beta-Si3N4 (P63/m), B on Si's site next to C on Si's site, charge +1, spin 1, about Cs symmetry, nucleus: N with 1 B at 1.57 Å and 2 Si at 1.73 Å, 2.45 Å from the atom with the most spin, mean of 2 alike
functional: r²SCAN on HSE06 geometries
¹⁴N nuclear quadrupole coupling constant: -2.02 MHz
N↑ − N↓ in the atom's Voronoi cell: 0.108 electrons

GaN (gallium mononitride), Na dopant on a Ga site, charge -1, spin 1/2, about Cs symmetry, nucleus: N with 3 Ga at 1.94 to 1.95 Å and 1 Na at 2.26 Å, with the most spin
functional: r²SCAN on HSE06 geometries
¹⁴N nuclear quadrupole coupling constant: 3.22 MHz
N↑ − N↓ in the atom's Voronoi cell: 0.696 electrons